DFT results

[r²SCAN] natisite-type lithium titanosilicate (remark: doubtful: it includes the strain energy of another functional's geometry): formation energy = -2.97 eV/atom
[PBEsol] Ti2Mo2CN (I-4m2), oxygen-on-nitrogen substitution (ON), 1 in 5: lattice constant a = 4.213 Å, lattice constant c = 8.343 Å, mean distance from the doped site to its 6 nearest neighbours = 2.111 Å, change in volume per atom = -0.307 %
[PBE+SOC] ordered Ga0.5Al0.5As (Pmn21), (110) face, 7.2 Å film: ionization energy = 4.38 eV
[PBE] RuCo (P2/m), (001) face, 6.4 Å film: mean distance to the nearest neighbour = 2.518 Å, distance between the film's outermost nuclei = 4.209 Å, shortest distance between two atoms = 2.506 Å
[PBE+D4] ordered Ga0.2Al0.8As (Imm2), neutral native aluminum interstitial (Al_i), 30-atom cell: theoretical widest gap near the Fermi level = 0.571 eV, theoretical gap between filled and empty levels = 0.000 eV
[LDA] CsRbSnBr4Cl2 (I-4m2) (remark: doubtful): hole mass (harmonic mean over directions) = 0.893 m_e
[PBE+D3(BJ)] BiSb3Te6 (Pm), ultrathin sheet, 1 layer: electron affinity = 4.20 eV
[MACE-MPA-0 (machine-learned potential)] HfZrO4 (Pc), neutral Zr vacancy, 24-atom cell, from the pure elements: formation energy = 15.15 eV
[PET-MAD-S 1.6 (machine-learned potential)] ordered Cd0.2Zn0.8S (R3m) (remark: without LO-TO splitting): highest zone-center phonon frequency = 346 cm-1
[LAK] Al5P2As2Sb (Imm2), (010) surface, 4.0 Å film: electron affinity = 3.37 eV
[PBEsol] TaWN2 (Pmm2), neutral nitrogen-site vacancy (VN) (next to 4 Ta and 2 W), 32-atom cell, from the pure elements: formation energy = 2.51 eV
[AM05] NiBiP (Pca21) (remark: doubtful: it includes the strain energy of another functional's geometry): formation energy = -0.14 eV/atom
[PBEsol] KCuTiN2 (P-4m2): lattice constant a = 3.550 Å, lattice constant c = 6.134 Å
[PBE] NaPd3O4 (Pm-3n): density of states within about 0.4 eV of the Fermi level = 0.493 states/eV per atom
[PBEsol] rock-salt CdS (Fm-3m), (110) surface, 5.7 Å film: mean distance to the nearest neighbour = 2.655 Å, distance between the film's outermost nuclei = 3.781 Å, shortest distance between two atoms = 2.622 Å
[PBE] Zr2Pt2GeSi (R3m): formation energy = -1.02 eV/atom
[LDA] SnMgO2 (Aem2): theoretical smallest direct gap = 1.756 eV
[PBE+D3(BJ)] NbSeTe (P63mc), sheet, 1 layer: cleavage energy = 0.61 J/m2
[r2SCAN+rVV10] ordered Ge0.5Si2.5N4 (I-4), neutral nitrogen-site vacancy (VN) (next to 1 Ge and 2 Si), 28-atom cell, from the pure elements (remark: doubtful: it includes the strain energy of another functional's geometry): formation energy = 4.65 eV
[r2SCAN+rVV10] zincblende indium(III) antimonide (F-43m), (110) face, 9.2 Å film: electron affinity = 3.81 eV; vs lab value: electron affinity = 4.59 eV (single crystal, (110) face, photoelectric threshold minus gap)
[PET-OMat-S (machine-learned potential)] Ge4SSe2Te (R3m), chlorine-on-selenium substitution (ClSe) (site 1 of 2), 1 in 8: substitution energy = -0.23 eV
[PBEsol] Co2NiSi6 (I4/mmm): formation energy = -0.57 eV/atom
[LDA] Rb3Bi (P63/mmc), (0001) surface, 5.8 Å film: theoretical band gap = 0.00 eV
[WC] Ba2ScTaS6 (R-3), (11-20) face, 3.5 Å film (remark: doubtful: it includes the strain energy of another functional's geometry): surface energy = 0.88 J/m2